Calculated properties

| Formula | Case | Functional | Remark | Quadrupole coupling C_Q of ¹⁷O [MHz] |
|---|---|---|---|---|
| amorphous InGaZnO₄ with a low mass density of 5.53 g cm⁻³ | O atom (bonded to 3 In and 1 Zn at 1.91 to 2.52 Å), defect-free, quenched sample 6 | r2SCAN with semicore states | such values missed their lab check; a learned potential made the glass | 3.83 |